DFT results

We ran transition-state theory on rev-vdW-DF2//r2SCAN+rVV10 on the ligand transfer F* + SiCl2(CH3)2 → Cl* + SiFCl(CH3)2, which hands Cl to a top Zr atom (originally bonded to 5 F and 3 O) on fluorinated monoclinic ZrO2(-111), with 18.0 F per nm² (1.33 nm² cell) (remark: r2SCAN+rVV10 missed its lab check on barriers; the products lie above the transition state; the starting site has a lower form; the surface is metastable, as it has a lower form) and found that its log10 of the pseudo-first-order rate constant in s⁻¹ per free site, from the gas at 1 Torr and 150 °C is -8.3, its log10 of the pseudo-first-order rate constant in s⁻¹ per free site, from the gas at 1 Torr and 250 °C is -6.7, its log10 of the pseudo-first-order rate constant in s⁻¹ per free site, from the gas at 1 Torr and 350 °C is -5.6, its log10 k (k in s⁻¹) at 150 °C, starting from the adsorbed state is -1.4, its log10 k (k in s⁻¹) at 250 °C, starting from the adsorbed state is 1.0 and its log10 k (k in s⁻¹) at 350 °C, starting from the adsorbed state is 2.7.
When the aqueous-phase deprotonation step [MoO₂(C₂H₄NO₂)(OH)(H₂O)] → [MoO₃(C₂H₄NO₂)(H₂O)]⁻ + H⁺ (ligand, in any protonation state: glycinate) is calculated with ωB97M-V/C-PCM//B3LYP-D4 with no outer waters and a literature proton hydration energy (remark: the same calculation in ωB97M-V/SMD missed its lab check), the pK_a at 25 °C is 4.6.
We ran r2SCAN meta-GGA on an In atom (bonded to 5 O; 3.93 Å from the defect) at an O vacancy (charge +2; the missing O was bonded to 1 In, 1 Ga and 1 Zn; nearest metals Ga at 1.7 Å, Zn at 2.4 Å, In at 2.9 Å, Zn at 3.1 Å and In at 3.6 Å) in a-InGaZnO₄ model prepared by cooling at 270 K/ps (remark: not checked against measurements; a learned potential made the glass; the structure isn't a minimum in HSE06; without the cell's charged background, about 0.2 eV higher per unit of positive charge; with the core hole its sign may differ) and found that its initial-state chemical shift of the In 1s binding energy from its mean in the defect-free film is 0.07 eV and its initial-state indium 1s core-electron binding energy minus that of the same atom without the defect is 0.48 eV.
We ran RPBE-D3//r2SCAN+rVV10 on atomic O adsorbed on GaN(0001), with H on three in four of the top Ga atoms (coverage 0.95 per nm², reacted: OH (with H from the surface, on Ga)) (remark: not checked against measurements; the slab has an unscreened polarization field; other products may be lower) and found that its ΔE_ads, reactive, from the gas phase (exothermic < 0) is -5.59 eV.
We ran rev-vdW-DF2 on the band of the N-C stretch of CH3 bonded to N (mixed with the C-C stretch of CH3 bonded to C; the 3rd highest in wavenumber of 3 such; 2 modes per cell) at the reacting site after the step O-H* + Hf(NEtMe)4 → O-Hf(NEtMe)3* + HNEtMe on amorphous SiO₂ with 4.1 OH/nm² (1.5 nm² surface cell) (remark: such values missed their lab check in r2SCAN+rVV10; one small patch, and a learned potential made the glass; the product may have lower forms) and found that its intensity-weighted band center in the harmonic approximation is 986 cm^-1.
We ran ωB97M-V//ωB97X-D3(BJ) on the gas-phase dissociation HfCl3(acac)⁺ → HfCl3 + acac⁺ (rearranged) (acac: acetylacetonato) (remark: not checked against measurements) and found that its ΔE_diss(0 K) is 4.69 eV.
We ran transition-state theory on HSE06-D3(BJ)//r2SCAN+rVV10 on the reaction N-H* + TiCl4 → N-TiCl3* + HCl (first ligand exchange) on AlN(10-10), with one NH2 on each top Al and one H on each top N (0.93 nm² cell) (remark: r2SCAN+rVV10 missed its lab check on barriers; other bonds change too; the products lie above the transition state) and found that its log10 k (s⁻¹) for barrier crossing from the adsorbed state, 100 °C is 6.1, its log10 k (s⁻¹) for barrier crossing from the adsorbed state, 200 °C is 7.4, its log10 k (s⁻¹) for barrier crossing from the adsorbed state, 300 °C is 8.3 and its log10 k (s⁻¹) for barrier crossing from the adsorbed state, 400 °C is 8.9.
We ran PBEsol + Boltzmann transport with a constant relaxation time on B2 TiRu (No. 221) (r2SCAN-optimized geometry) (remark: the same calculation in r2SCAN missed its lab check on Hall coefficients for a constant mean free path) and found that its 295 K ordinary Hall coeff. (low field, − for electrons, + for holes) is 4.14 ×10⁻¹⁰ m³/C.
When vacancy-assisted ruthenium migration in V₂N (vanadium nitride) (No. 162) (substituting for V, as a complex with a vacant V site) is calculated with r2SCAN meta-GGA, the Bader charge on Ru at the saddle point is -0.24 e, the local magnetic moment on Ru in the transition state is 0.0 μB, the transition-state relaxation volume is 1.1 Å³ and the shortest Ru–N separation in the transition-state geometry is 2.00 angstrom.
We ran HSE06 on r2SCAN+rVV10 geometries on Ti-doped antipolar orthorhombic Pbca ZrO₂ with 3.12% of the cation sites occupied by Ti (stress-free, Zr₃₁TiO₆₄ SQS supercell, one configuration) (remark: not checked against measurements) and found that its calculated E_gap (counting any defect levels) is 4.74 eV.
When trichloro(cyclopentadienyl)hafnium adsorbed on a full inhibitor layer of bis(dimethylamino)dimethylsilane (bound by SiMe2(NMe2)2 + H* → SiC4H12N* + C2H7N; 1.7 per nm²), less one molecule per cell, on amorphous HfO₂ with 6.7 OH/nm² (surface cell area 1.19 nm²) is calculated with transition-state theory on r2SCAN+rVV10 (remark: not checked against measurements; one patch of a glass that a learned potential made; with estimated vibrations), the molecular desorption activation energy from the local Arrhenius slope at 250 °C is 1.23 eV, the log10(ν_des / s⁻¹) for desorption of the intact molecule at 250 °C is 19.8, the log10 k_des (k_des in s⁻¹) for desorption of the intact molecule at 150 °C is 5.1, the log10 k_des (k_des in s⁻¹) for desorption of the intact molecule at 250 °C is 7.9 and the log10 k_des (k_des in s⁻¹) for desorption of the intact molecule at 350 °C is 9.8.
We ran r2SCAN meta-GGA on adsorbed atomic Zr on Al/Zr-terminated Al₃Zr(111) (L1_2 structure) (non-reconstructed surface) (remark: not checked against measurements; its lowest form is Zr on Al's site plus Al adatom; uses lower magnetic states in which it wasn't relaxed) and found that its E_f,eff (300 °C, stoichiometric bulk reference) is 2.59 eV.
When the gas-phase reaction RuCp(allyl)(CO) + H2 → Ru(allyl)H(CO) + CpH is calculated with transition-state theory on r2SCAN-D4//PBE0-D3(BJ) (remark: not checked against measurements; the saddle lies below the separated products; oxidative addition wasn't searched), the log10 of the pseudo-first-order rate coefficient (s⁻¹) at 200 °C under 100 Pa of the co-reactant is -15.0, the log10 of the pseudo-first-order rate coefficient (s⁻¹) at 300 °C under 100 Pa of the co-reactant is -11.6 and the log10 of the pseudo-first-order rate coefficient (s⁻¹) at 400 °C under 100 Pa of the co-reactant is -9.2.
We ran DD-r2SCAN on the zinc–vacancy pair in Si (spin-polarized, total moment 1 μB at charge state -1 and 2 μB at charge state -2, not the lowest-energy structure but a metastable one at charge state -2) (remark: it has rearranged away from the named sites; the spin is unsure; one vibration describes it poorly; such values missed their lab check) and found that its HR factor, q = -1, starting at the q = -2 geometry is 6.3, its effective phonon energy at charge -1, -1/-2 configuration coordinate is 7 meV, its HR factor, q = -2, starting at the q = -1 geometry is 19, its effective phonon energy at charge -2, -1/-2 configuration coordinate is 8 meV and its photoluminescence linewidth at 0 K for recombination of a valence-band hole with the defect in charge state -2 is 0.01 eV.
We ran r2SCAN+rVV10//rev-vdW-DF2 on CH₃CH(CH₂)NC(CH₂)N* on Ni/Si-terminated NiSi(111) (remark: the same calculation in rev-vdW-DF2 missed its lab check) and found that its energy of formation from CH₄(g), NH₃(g) and H₂(g) is 4.01 eV.
When the dissociative attachment process e + SeI₄ → I⁻ + SeI₃ in the gas phase is calculated with ωB97M-V//ωB97X-D3(BJ) (remark: not checked against measurements), the thermodynamic energy threshold E_thr at 0 K is -2.49 eV.
When the surface reaction SiClOCH₃_ads → CH₃O_ads + SiCl_ads on NbSi₂(101̄2), Si termination is calculated with harmonic transition-state theory on RPBE//rev-vdW-DF2 (remark: the barrier may be too low, as DFT didn't follow the whole path), the log10 kf(200 °C) in s⁻¹ is 10.6, the log10 kf(300 °C) in s⁻¹ is 10.9, the log10 kf(400 °C) in s⁻¹ is 11.1 and the log10(k_rev/s⁻¹) at 300 °C, per site at unit coverages is 5.3.
We ran harmonic transition-state theory on optB88-vdW//rev-vdW-DF2 on the elementary step CH₂C(C)CH* + * → CHC(C)CH* + H* on Mo(111) (remark: the same calculation in rev-vdW-DF2 missed its lab check on barriers) and found that its log10 kf(200 °C) in s⁻¹ is 4.8, its log10 kf(300 °C) in s⁻¹ is 6.2, its log10 kf(400 °C) in s⁻¹ is 7.2 and its log10(k_rev/s⁻¹) at 300 °C, per site at unit coverages is 4.1.
When C₂H₆ adsorbed on Si₀.₅Ge₀.₅(100) with OH on the Si and H on the Ge of each dimer, on alternate sides of the row (adsorbed without dissociation, 0.82/nm²) is calculated with r2SCAN+rVV10 (remark: one random arrangement of the alloy), the adsorbate charge state from Bader charge analysis (net charge, electron gain negative) is 0.00 e and the ΔE_vac on adsorption is 0.03 eV.
When an isolated pair of neutral Mg and Sc atoms (lowest electronic state found, positive if the Sc end is positive) is calculated with scalar-relativistic r2SCAN, the dipole moment μ at an interatomic distance of 0.15 Å is -1.69 D, the dipole moment μ at an interatomic distance of 0.2 Å is -3.43 D, the dipole moment μ at an interatomic distance of 0.25 Å is -3.91 D, the dipole moment μ at an interatomic distance of 0.3 Å is 3.48 D, the dipole moment μ at an interatomic distance of 0.35 Å is 3.82 D and the dipole moment μ at an interatomic distance of 0.4 Å is 0.63 D.
We ran r2SCAN meta-GGA on a complex of a phosphorus atom occupying a silicon lattice site and carbon on the silicon site in 4H-SiC (4H polytype, charge +1, C1 symmetry, local vibrational mode: the 7th highest of 7, in a phonon gap) (remark: its lab check passed, but had no case like this) and found that its harmonic isotopic shift Δν relative to ¹²C on ¹³C labeling of the defect's C atom is -0.5 cm^-1.
When I-atom loss on electron ionization of gaseous MnI(CO)₃ (products: Mn(CO)₃⁺ + I + 2 e⁻) is calculated with B2GP-PLYP-D3(BJ)//ωB97X-D3(BJ) (remark: not checked against measurements; a ground state's spin is unsure), the thermodynamic energy threshold E_thr at 0 K is 10.21 eV.
When the gas-phase dissociation GeMe3(OCH2CF3)⁺ → GeMe2(OCH2CF3)⁺ + CH3 is calculated with ωB97M-V//ωB97X-D3(BJ) (remark: not checked against measurements), the ΔE_diss(0 K) is 0.57 eV.
We ran r2SCAN on r2SCAN+rVV10 geometries on intact adsorbed ethylenediamine on Cu(111) (clean surface) (1.14 nm⁻² coverage) and found that its work function after adsorption is 3.03 eV.
When tricarbonyl(1,3-cyclohexadiene)ruthenium adsorbed on bare RuAl(110) (adsorbed without dissociation, 1.00/nm²) is calculated with r2SCAN+rVV10 (remark: this method missed its lab check), the electronic adsorption energy ΔE_ads, exothermic negative is -4.47 eV.
We ran ωB97M-V//ωB97X-D3(BJ) on gaseous Mo(CF3)Cl5 (name: pentachloro(trifluoromethyl)molybdenum) (remark: not checked against measurements) and found that its vertical IE is 10.39 eV, its AIE (cation rearranges) is 6.92 eV and its EA_vert is 4.47 eV.
When the (116) symmetric tilt boundary with tilt axis [11̄0] in C11b WSi₂ is calculated with PBEsol + SOC + Landauer transport (remark: the same calculation in r2SCAN missed its lab check on pure metals' clean boundaries; sensitive to the cell, as the crystal has few channels), the specific resistance is 3.89 fΩ m², the 1 − T̄ (T̄ = mean electron transmission probability) is 38.8 % and the Landauer–Büttiker conductance per unit area is 0.09970 ×10¹⁵ S/m².
We ran r2SCAN on r2SCAN+rVV10 geometries on intact adsorbed MeOH on amorphous Al₂O₃ with 7.2 OH groups/nm² (0.90 nm⁻² coverage) (remark: one small patch, and a learned potential made the glass; the surface is metastable, as it has a lower form) and found that its change in the vacuum energy level from the adsorbate-free to the adsorbate-covered surface is -0.64 eV.
When a Si atom (in C3H9Si; bonded to 3 C, and to Ru of the surface) of the adsorbed product of the step SiMe3(NMe2) → SiMe3* + NMe2* on Ru(0001) (clean surface) (0.99 nm⁻² coverage) is calculated with r2SCAN+rVV10 (remark: the product may have lower forms), the shortest Si–C bond length is 1.89 angstrom, the max. Si-C bond distance is 1.90 angstrom, the length of the Si-Ru bond to the substrate is 2.44 angstrom and the height relative to the topmost heavy atom of the surface before adsorption is 2.4 angstrom.
When interstitial oxygen near the interface between amorphous Al₂O₃ and the underlying amorphous InGaZn₄O₇ (7.0 Å into the amorphous InGaZn4O7 from interface 2, bonded to 1 In + 3 Zn at charge +2, bonded to 1 Ga + 2 In + 1 Zn at charge -2, Fermi level at the VBM of amorphous InGaZn4O7, against O2 molecules) is calculated with HISS (remark: one site in one model; the defect moves or rebonds away from this site; not converged with the cell's size; not checked against measurements), the formation energy of the -2 charge state is 4.59 eV.
We ran r2SCAN meta-GGA on O vacancy decorated with 2 H atoms near the amorphous HfO₂/amorphous InGaZn₄O₇ interface (a-InGaZn₄O₇ side of interface 1, d = 2.7 Å) (remark: one site in one model; includes a wider rearrangement of the stack; a lower structure may be missing; the passivant doesn't stay bonded at the defect; not checked against measurements) and found that its DFT reaction energy of passivation against H₂ molecules, EF at mid-gap in amorphous InGaZn₄O₇ (negative values exothermic) is -3.01 eV.
We ran transition-state theory on ωB97M-V//r2SCAN+rVV10 on SnCl4 adsorbed on non-crystalline Si₃N₄ with 4.3 surface NH₂ and 4.3 surface NH per square nanometer (surface cell area 1.16 nm²) (remark: not checked against measurements; one patch of a glass that a learned potential made; the slab has a lower form) and found that its molecular desorption activation energy from the local Arrhenius slope at 250 °C is 1.44 eV, its log10 k_des (k_des in s⁻¹) for desorption of the intact molecule at 150 °C is 0.7, its log10 k_des (k_des in s⁻¹) for desorption of the intact molecule at 250 °C is 4.0, its log10 k_des (k_des in s⁻¹) for desorption of the intact molecule at 350 °C is 6.2 and its log10 k_des (k_des in s⁻¹) for desorption of the intact molecule at 450 °C is 7.8.